First-principles data

Within RPBE ΔSCF on r2SCAN+rVV10 geometries, a surface Pt atom (bonded to 9 Pt, and to O of the adsorbate; 1.1 Å below the adsorbate-free surface's top heavy atom) beside reacted acetic acid (split into C2H3O (on O and Pt) and OH (on Pt)) on (111) surface of platinum with 25% of its fcc hollows occupied by oxygen in a 2×2 superstructure (adsorption density 0.94 nm⁻²) (remark: other products may be lower) is found to have an EB(Pt 4f7/2) (EF = 0, calibrated to one experimental line) of 71.52 eV and a Pt 4f7/2 CLS relative to the substrate component of 0.45 eV.